{"compound": "NbW3S7Se", "space_group": "Cm", "system": "neutral S interstitial, 24-atom cell, from the pure elements", "method": "PET-OMat-S (machine-learned potential)", "remark": "doubtful: it includes the strain energy of another functional's geometry", "defect formation enthalpy ΔH_f [eV]": 2.97}
{"compound": "FO3SeY", "space_group": "P21/m, #11", "system": "(010) surface, 14.0 Å film", "method": "CHGNet 0.3.0 (machine-learned potential)", "surface energy σ [J m-2]": 0.28}
{"compound": "Hf2NbMo3", "space_group": "R-3m", "system": "Zr substituting for Hf, 1 in 8", "method": "TM", "remark": "doubtful: it includes the strain energy of another functional's geometry", "energy of substitution [eV]": 0.07}
{"compound": "CdMgO6Zn4", "space_group": "Pm, #6", "method": "hybrid DFT (HSE06)", "lattice parameter along the a axis [angstrom]": 5.687, "length of lattice vector b [angstrom]": 3.281, "lattice parameter c [angstrom]": 8.083}
{"compound": "Ba2O8Sn3", "space_group": "C2/m, #12", "system": "(110) surface, 11.4 Å film", "method": "HSE12", "calculated energy band gap [eV]": 4.06}
{"compound": "Ba3SiO", "space_group": "Pnma", "system": "(001) surface, 14.8 Å film", "method": "r2SCAN+rVV10", "conduction band minimum below the vacuum level [eV]": 1.50}
{"compound": "Cd2Mg2O5Zn", "space_group": "Cm, #8", "method": "r2SCAN+D4", "remark": "doubtful: it includes the strain energy of another functional's geometry", "E_form [eV per atom]": -1.99}
{"compound": "MgPt2Al", "space_group": "I4/mmm", "system": "(100) surface, 8.2 Å film", "method": "hybrid DFT (HSE06)", "calculated energy band gap [eV]": 0.00}
{"compound": "AuSrZn3", "space_group": "I4mm, #107", "system": "(100) surface, 8.5 Å film", "method": "hybrid DFT (HSE06)", "remark": "doubtful: it includes the strain energy of another functional's geometry", "surface energy σ [J m-2]": 0.79}
{"compound": "BiInMg2", "space_group": "Pmmn, #59", "system": "Hg atom occupying an In lattice site, 1 in 8", "method": "DFT (r2SCAN)", "average DOS within approximately ±0.4 eV of the Fermi level [states/eV per atom]": 0.420}
{"compound": "MgNi2O6Sb", "space_group": "R3, #146", "system": "Pd atom occupying a Ni lattice site (site 2 of 2), 1 in 8", "method": "DFT (r2SCAN)", "energy of substitution [eV]": 1.42}
{"compound": "AgP2S6V", "system": "neutral P on the S site (site 3 of 3) in a sheet, 20-atom cell", "method": "WC", "remark": "not the ground state; doubtful: the smearing may have much effect on the result", "net spin magnetisation per cell [Bohr magnetons]": 2.8, "maximum atom-resolved spin moment [Bohr magnetons]": 1.238}
{"compound": "HfZr6In", "space_group": "P4/mmm", "system": "neutral In vacancy, 32-atom cell", "method": "HSE12", "average DOS within approximately ±0.4 eV of the Fermi level [states/eV per atom]": 0.842}
{"compound": "LaAu2ZnAl2", "space_group": "P-3m1", "system": "(11-20) surface, 8.8 Å film", "method": "WC", "remark": "doubtful: it includes the strain energy of another functional's geometry", "surface energy σ [J m-2]": 1.30}
{"compound": "AlBaFGe", "space_group": "P4/nmm, #129", "system": "(101) surface, 7.7 Å film", "method": "PET-OMat-S (machine-learned potential)", "surface energy σ [J m-2]": 0.58}
{"compound": "Mg5Ni", "space_group": "P-62m, #189", "system": "neutral Mg vacancy (next to 10 Mg and 2 Ni), 36-atom cell, Ni-rich", "method": "MS-B86bl", "remark": "doubtful: it includes the strain energy of another functional's geometry", "defect formation enthalpy ΔH_f [eV]": 0.57}
{"compound": "I2KTl", "space_group": "R-3m, #166", "system": "(11-20) surface, 4.9 Å film", "method": "DFT (LDA)", "conduction band minimum below the vacuum level [eV]": 2.19}
{"compound": "Cs2Cu2SSe", "space_group": "Amm2", "system": "neutral S vacancy, 36-atom cell, from the pure elements", "method": "hybrid DFT (HSE06)", "defect formation enthalpy ΔH_f [eV]": 3.70}
{"compound": "MgCdSSe", "space_group": "Pmn21", "system": "(100) surface, 10.4 Å film", "method": "r2SCAN+rVV10", "ionization potential [eV]": 6.29}
{"compound": "Pt12SnPb3", "space_group": "Im-3m", "method": "DFT (r2SCAN)", "E_form [eV per atom]": -0.18}
{"compound": "CN4Ti8", "space_group": "R-3m, #166", "method": "DFT (LDA)", "average DOS within approximately ±0.4 eV of the Fermi level [states/eV per atom]": 0.554}
{"compound": "AgHfZr", "space_group": "P4/nmm, #129", "system": "Zn atom occupying an Ag lattice site, 1 in 8", "method": "BEEF-vdW", "remark": "doubtful: it includes the strain energy of another functional's geometry", "energy of substitution [eV]": -0.17}
{"compound": "Ge6SiSn3", "space_group": "Cm, #8", "system": "Al atom occupying a Ge lattice site (site 2 of 6), 1 in 18", "method": "TPSS", "average DOS within approximately ±0.4 eV of the Fermi level [states/eV per atom]": 0.152}
{"compound": "Hf4PdCu", "space_group": "Cmmm", "system": "Fe substituting for Cu, 1 in 6", "method": "MS-PBEl", "average DOS within approximately ±0.4 eV of the Fermi level [states/eV per atom]": 0.669}